tetragonal Ba2TiSnO6 (P4/mmm), P4/mmm configuration, 33% heteroatomic pairs by rigid-ion Morse (force field) -> V/N 13 A^3/atom